{"compound": "SrNb4O6", "space_group": "P4/mmm, #123", "system": "(001) facet", "method": "r2SCAN", "adsorption energy of whole CH4 in r2SCAN [eV]": -0.19}
{"compound": "Zr4Cu3As8", "space_group": "P-42m, #111", "system": "(001) facet, slab: large", "method": "r2SCAN", "adsorption energy of O by r2SCAN [eV]": -1.60}
{"compound": "La18Mn8AlSb36", "space_group": "C2, #5", "method": "r2SCAN", "remark": "the magnetic order is undecided", "largest atomic moment [μB]": 4.09, "magnetisation [T]": 0.05, "size of the spin polarisation at Fermi level [%]": 29}
{"compound": "LaAg2Al3", "space_group": "P6/mmm", "method": "r2SCAN", "shear modulus [GPa]": 52, "Young's modulus [GPa]": 131}
{"compound": "La24Al7MoO48", "space_group": "Cm, #8", "method": "PBEsol", "formation energy [eV/atom]": -3.3}
{"compound": "Al2TeSe4", "space_group": "I4/m, #87", "system": "neutral vacancy on the selenium sublattice (V(Se)), Se-rich limit", "method": "r2SCAN+rVV10", "formation energy [eV]": 2.1}
{"compound": "Ag2HgGeTeSe3", "space_group": "P1, #1", "method": "r2SCAN+rVV10", "magnetic moment [μB/atom]": 0.0}
{"compound": "Mo2Te3Se", "space_group": "P3m1", "method": "a fit to the RPA's screening (on r2SCAN's bands)", "inverse range of the screening [Å⁻¹]": 1.31}